DFT results

1. wurtzite GaN (space group P63mc), Tc on Ga's site, charge +2, spin 1, about C3v symmetry, nucleus: Tc with 4 N at 1.90 to 1.92 Å, part of the defect and with the most spin: r2SCAN on HSE06 geometries (remark: not checked against measurements) e²qQ/h of ⁹⁹Tc -3.92 MHz
2. near-interfacial O vacancy in the Al2O3/In0.5Ga0.5As(001) heterostructure (As-terminated substrate), 3.6 Å into the amorphous Al2O3 from interface 2, the lower As-terminated (001) face of In0.5Ga0.5As against Al2O3, at a site bonded to 3 Al: HSE06 hybrid DFT (remark: one site in one model; one charge is only metastable; includes a wider rearrangement of the stack; a lower structure may be missing; this method missed its lab check) (+2/+1) charge transition level above the VBM of In0.5Ga0.5As 1.71 eV, (+2/+1) charge transition level below the CBM of In0.5Ga0.5As -1.19 eV, Fermi level above the amorphous Al2O3 VBM at which charge states +2 and +1 have equal formation energy 5.43 eV, thermodynamic transition level (+2/+1), energy below the conduction band minimum of amorphous Al2O3 0.01 eV
3. near-interface Si dangling bond (three N neighbours) with an extra H, Si3N4 on GaN(1-100), distance from interface 1 into the amorphous Si3N4: 4.5 Å: TASK (remark: one site in one model; shallow levels aren't counted; a lower structure may be missing) thermodynamically stable charge state for E_F at the GaN valence band maximum 2 e, most stable defect charge when the Fermi energy is at the bottom of the GaN conduction band 0.00 e
4. ceria (CeO2), Sr-for-Ce substitution: HSE06 hybrid DFT highest stable charge state 2 e, minimum stable charge q_min -2 e